When the elementary step CCHCCHC* + * → CHCCHC* + C* on Rh(111) is calculated with RPBE//rev-vdW-DF2 (remark: not checked against measurements), the surface reaction energy ΔE, each adsorbate in its own cell is 0.02 eV.

We ran scalar-relativistic r2SCAN on the isolated neutral Ar–Ta diatomic system (lowest state identified, spin-unrestricted SCF) and found that its net unpaired electron count at an internuclear distance of 0.3 Å is 3, its net unpaired electron count at an internuclear distance of 0.35 Å is 3, its net unpaired electron count at an internuclear distance of 0.4 Å is 1, its net unpaired electron count at an internuclear distance of 0.45 Å is 1, its net unpaired electron count at an internuclear distance of 0.5 Å is 1 and its net unpaired electron count at an internuclear distance of 0.6 Å is 3.

We ran rev-vdW-DF2//r2SCAN+rVV10 on the reaction OH* + H2 → H* + H2O on amorphous WO3 with 4.1 × 10¹⁴ OH/cm² (model of W native oxide) (simulation cell cross-section 1.46 nm²) (remark: r2SCAN+rVV10 missed its lab check on barriers; from a constrained structure, not a true saddle; one patch of a glass that a learned potential made) and found that its barrier height measured from the adsorbed state is 1.65 eV and its apparent activation energy relative to the separated reactants is 1.56 eV.

We ran PBEsol (partly with r2SCAN force constants) + T-matrix and Boltzmann transport on W on the Si site (W(Si)) in 3C-carborundum (charge state +2, free-carrier scattering neglected, defect concentration 1 × 10²⁰ cm⁻³) (remark: the same calculation in r2SCAN missed its lab check on dopants that give free carriers; the defect's scattering is probably a little low; from a small supercell, whose images affect the defect strongly) and found that its relative lowering of the 300 K lattice thermal conductivity is 70 % and its increase in thermal resistivity at room temperature is 4.9 m K/kW.